We ran r2SCAN on a Zn atom (bonded to 4 O; 2.83 Å from the defect) at interstitial H (charge +1; as a hydroxyl; nearest metals Zn at 2.4 Å, Zn at 2.5 Å, Zn at 2.6 Å, In at 2.7 Å and Zn at 2.8 Å) in amorphous In-Zn oxide (In:Zn = 1:3) (remark: not checked against measurements; a learned potential made the glass; includes a lasting rearrangement of the glass; without the cell's charged background, about 0.2 eV higher per unit of positive charge; with the core hole its sign may differ) and found that its ΔEB(Zn 1s, initial state) with respect to the pristine-film Zn average is 0.10 eV and its initial-state Zn 1s core-level binding energy shift relative to the same atom in the defect-free structure is 0.30 eV. When a Zn atom (bonded to 4 O; 2.99 Å from the defect) at interstitial H (charge +1; as a hydroxyl; nearest metals Zn at 2.3 Å, In at 2.3 Å, Zn at 2.4 Å, Ga at 2.7 Å and Zn at 3.0 Å) in amorphous InGaZnO_x (In/Ga/Zn molar ratio 2/1/3) is calculated with r2SCAN (remark: not checked against measurements; a learned potential made the glass; without the cell's charged background, about 0.2 eV higher per unit of positive charge; with the core hole its sign may differ), the ΔEB(Zn 1s, initial state) with respect to the pristine-film Zn average is 0.15 eV and the initial-state Zn 1s core-level binding energy shift relative to the same atom in the defect-free structure is 0.10 eV. We ran r2SCAN on a Zn atom (bonded to 4 O; 3.18 Å from the defect) at interstitial H (charge -1; as H on metal; nearest metals Zn at 1.7 Å, In at 1.9 Å, Zn at 2.5 Å, In at 2.9 Å and Zn at 3.2 Å) in amorphous InGaZnO_x (In/Ga/Zn molar ratio 1/1/4) (remark: not checked against measurements; a learned potential made the glass; usually not the lowest form at this charge; without the cell's charged background, about 0.2 eV higher per unit of positive charge; with the core hole its sign may differ) and found that its ΔEB(Zn 1s, initial state) with respect to the pristine-film Zn average is 0.17 eV and its initial-state Zn 1s core-level binding energy shift relative to the same atom in the defect-free structure is 0.28 eV. When a Zn atom (bonded to 4 O; 3.35 Å from the defect) at interstitial H (charge -1; as a hydroxyl; nearest metals Ga at 2.4 Å, In at 2.4 Å, In at 2.7 Å, Ga at 2.9 Å and In at 2.9 Å) in amorphous InGaZnO_x (In/Ga/Zn molar ratio 5/1/3) is calculated with r2SCAN (remark: not checked against measurements; a learned potential made the glass; the structure isn't a minimum in HSE06; metals trap two of the electrons, and in HSE06 such forms are almost never as stable as charge +1; includes a lasting rearrangement of the glass; without the cell's charged background, about 0.2 eV higher per unit of positive charge; with the core hole its sign may differ), the ΔEB(Zn 1s, initial state) with respect to the pristine-film Zn average is 0.26 eV and the initial-state Zn 1s core-level binding energy shift relative to the same atom in the defect-free structure is 0.17 eV. We ran r2SCAN on a Zn atom (bonded to 4 O; to 5 O without the defect; 3.86 Å from the defect) at interstitial H (charge -1; as H on metal; nearest metals Zn at 1.7 Å, Zn at 1.7 Å, Zn at 1.8 Å, In at 2.9 Å and Zn at 3.3 Å) in amorphous In-Ga-Zn oxide (In:Ga:Zn = 5:1:6) (remark: not checked against measurements; a learned potential made the glass; usually not the lowest form at this charge; includes a lasting rearrangement of the glass; without the cell's charged background, about 0.2 eV higher per unit of positive charge; with the core hole its sign may differ) and found that its ΔEB(Zn 1s, initial state) with respect to the pristine-film Zn average is 0.13 eV and its initial-state Zn 1s core-level binding energy shift relative to the same atom in the defect-free structure is -0.09 eV. We ran r2SCAN on a Zn atom (bonded to 4 O; 3.30 Å from the defect) at an O vacancy holding one H (charge -1; as H on metal; the missing O was bonded to 2 In and 2 Zn; nearest metals In at 1.7 Å, Zn at 1.9 Å, Zn at 2.0 Å, Zn at 2.6 Å and Zn at 3.3 Å) in amorphous In-Ga-Zn oxide (In:Ga:Zn = 1:1:2) (remark: not checked against measurements; a learned potential made the glass; it may ionize in a larger cell; metals trap two of the electrons, and in HSE06 such forms are almost never as stable as charge +1; includes a lasting rearrangement of the glass; without the cell's charged background, about 0.2 eV higher per unit of positive charge; with the core hole its sign may differ) and found that its ΔEB(Zn 1s, initial state) with respect to the pristine-film Zn average is 0.14 eV and its initial-state Zn 1s core-level binding energy shift relative to the same atom in the defect-free structure is -0.22 eV. We ran r2SCAN on a Zn atom (bonded to 4 O; 3.38 Å from the defect) at interstitial H (charge -1; as a hydroxyl; nearest metals In at 2.4 Å, In at 2.5 Å, Zn at 2.6 Å, Zn at 2.8 Å and Ga at 3.1 Å) in low-density a-InGaZnO4 (ρ = 5.24 g/cm³) (remark: not checked against measurements; a learned potential made the glass; metals trap two of the electrons, and in HSE06 such forms are almost never as stable as charge +1; includes a lasting rearrangement of the glass; without the cell's charged background, about 0.2 eV higher per unit of positive charge; with the core hole its sign may differ) and found that its ΔEB(Zn 1s, initial state) with respect to the pristine-film Zn average is -0.06 eV and its initial-state Zn 1s core-level binding energy shift relative to the same atom in the defect-free structure is -0.06 eV. When a Zn atom (bonded to 4 O; 2.38 Å from the defect) at interstitial H (charge -1; as a hydroxyl; nearest metals Zn at 2.4 Å, Zn at 2.4 Å, Zn at 2.6 Å, In at 2.6 Å and In at 2.7 Å) in amorphous In-Ga-Zn oxide (In:Ga:Zn = 3:1:2) is calculated with r2SCAN (remark: not checked against measurements; a learned potential made the glass; it may ionize in a larger cell; metals trap two of the electrons, and in HSE06 such forms are almost never as stable as charge +1; without the cell's charged background, about 0.2 eV higher per unit of positive charge; with the core hole its sign may differ), the ΔEB(Zn 1s, initial state) with respect to the pristine-film Zn average is 0.10 eV and the initial-state Zn 1s core-level binding energy shift relative to the same atom in the defect-free structure is 0.06 eV. We ran r2SCAN on a Zn atom (with a share of the trapped electrons; neighbours O at 1.93, 2.01 and 2.13 Å; nearest metal Zn at 2.66 Å; 1.6 Å from the defect) at an O vacancy (charge 0; the missing O was bonded to 1 In and 3 Zn; nearest metals Zn at 1.6 Å, Zn at 1.7 Å, In at 2.2 Å, Zn at 2.6 Å and Zn at 3.1 Å) in amorphous In-Zn oxide (In:Zn = 1:5) (remark: not checked against measurements; a learned potential made the glass; with the core hole its sign may differ) and found that its ΔEB(Zn 1s, initial state) with respect to the pristine-film Zn average is 0.85 eV and its initial-state Zn 1s core-level binding energy shift relative to the same atom in the defect-free structure is 0.82 eV. When a Zn atom (bonded to 5 O; to 4 O without the defect; 3.48 Å from the defect) at interstitial H (charge -1; as a hydroxyl; nearest metals Ga at 2.5 Å, Ga at 2.6 Å, Ga at 2.6 Å, Ga at 2.7 Å and Ga at 2.8 Å) in amorphous Ga-Zn mixed oxide with a molar Ga-to-Zn ratio of 5:1 is calculated with r2SCAN (remark: not checked against measurements; a learned potential made the glass; metals trap two of the electrons, and in HSE06 such forms are almost never as stable as charge +1; without the cell's charged background, about 0.2 eV higher per unit of positive charge; with the core hole its sign may differ), the ΔEB(Zn 1s, initial state) with respect to the pristine-film Zn average is 0.21 eV and the initial-state Zn 1s core-level binding energy shift relative to the same atom in the defect-free structure is 0.05 eV. When a Zn atom (bonded to 4 O; 3.52 Å from the defect) at an O vacancy holding one H (charge -1; as H on metal; the missing O was bonded to 3 In and 1 Ga; nearest metals Ga at 2.0 Å, In at 2.3 Å, In at 2.3 Å, In at 2.8 Å and Zn at 3.5 Å) in amorphous InGaZnO_x (In/Ga/Zn molar ratio 3/2/1) is calculated with r2SCAN (remark: not checked against measurements; a learned potential made the glass; it may ionize in a larger cell; metals trap two of the electrons, and in HSE06 such forms are almost never as stable as charge +1; includes a lasting rearrangement of the glass; without the cell's charged background, about 0.2 eV higher per unit of positive charge; with the core hole its sign may differ), the ΔEB(Zn 1s, initial state) with respect to the pristine-film Zn average is 0.61 eV and the initial-state Zn 1s core-level binding energy shift relative to the same atom in the defect-free structure is 0.09 eV. We ran r2SCAN on a Zn atom (bonded to 4 O; 3.84 Å from the defect) at an O vacancy (charge +2; the missing O was bonded to 1 Ga and 2 Zn; nearest metals Zn at 2.5 Å, Zn at 2.5 Å, Ga at 2.9 Å, Ga at 3.1 Å and Ga at 3.4 Å) in amorphous Ga-Zn mixed oxide with a molar Ga-to-Zn ratio of 1:2 (remark: not checked against measurements; a learned potential made the glass; includes a lasting rearrangement of the glass; without the cell's charged background, about 0.2 eV higher per unit of positive charge; with the core hole its sign may differ) and found that its ΔEB(Zn 1s, initial state) with respect to the pristine-film Zn average is -0.11 eV and its initial-state Zn 1s core-level binding energy shift relative to the same atom in the defect-free structure is 0.12 eV. When a Zn atom (bonded to 4 O; 3.47 Å from the defect) at an O vacancy (charge +2; the missing O was bonded to 1 Ga and 3 Zn; nearest metals Zn at 2.1 Å, Zn at 2.2 Å, Zn at 2.3 Å, Ga at 2.4 Å and Zn at 3.5 Å) in amorphous Ga-Zn mixed oxide with a molar Ga-to-Zn ratio of 1:5 is calculated with r2SCAN (remark: not checked against measurements; a learned potential made the glass; includes a lasting rearrangement of the glass; without the cell's charged background, about 0.2 eV higher per unit of positive charge; with the core hole its sign may differ), the ΔEB(Zn 1s, initial state) with respect to the pristine-film Zn average is -0.05 eV and the initial-state Zn 1s core-level binding energy shift relative to the same atom in the defect-free structure is -0.06 eV. When a Zn atom (bonded to 4 O; to 5 O without the defect; 2.63 Å from the defect) at an O vacancy holding one H (charge -1; as H on metal; the missing O was bonded to 1 In, 2 Ga and 1 Zn; nearest metals Zn at 1.5 Å, Ga at 1.8 Å, Ga at 2.1 Å, Zn at 2.6 Å and In at 3.6 Å) in amorphous InGaZnO_x (In/Ga/Zn molar ratio 2/3/1) is calculated with r2SCAN (remark: not checked against measurements; a learned potential made the glass; metals trap two of the electrons, and in HSE06 such forms are almost never as stable as charge +1; without the cell's charged background, about 0.2 eV higher per unit of positive charge; with the core hole its sign may differ), the ΔEB(Zn 1s, initial state) with respect to the pristine-film Zn average is 0.23 eV and the initial-state Zn 1s core-level binding energy shift relative to the same atom in the defect-free structure is -0.36 eV. When a Zn atom (bonded to 4 O; 3.04 Å from the defect) at an O vacancy holding two H (charge 0; as two H on metals; the missing O was bonded to 4 In; nearest metals In at 2.1 Å, In at 2.2 Å, In at 2.2 Å, In at 2.3 Å and Zn at 3.5 Å) in amorphous In-Zn oxide (In:Zn = 1:1) is calculated with r2SCAN (remark: not checked against measurements; a learned potential made the glass; with the core hole its sign may differ), the ΔEB(Zn 1s, initial state) with respect to the pristine-film Zn average is 0.15 eV and the initial-state Zn 1s core-level binding energy shift relative to the same atom in the defect-free structure is 0.09 eV. We ran r2SCAN on a Zn atom (bonded to 3 O; to 4 O without the defect; 2.26 Å from the defect) at an O vacancy (charge 0; the missing O was bonded to 2 In and 2 Zn; nearest metals In at 1.3 Å, In at 1.8 Å, Zn at 2.3 Å, Zn at 2.7 Å and Ga at 3.5 Å) in amorphous InGaZnO_x (In/Ga/Zn molar ratio 2/1/1) (remark: not checked against measurements; a learned potential made the glass; includes a lasting rearrangement of the glass; with the core hole its sign may differ) and found that its ΔEB(Zn 1s, initial state) with respect to the pristine-film Zn average is 0.68 eV and its initial-state Zn 1s core-level binding energy shift relative to the same atom in the defect-free structure is 0.76 eV.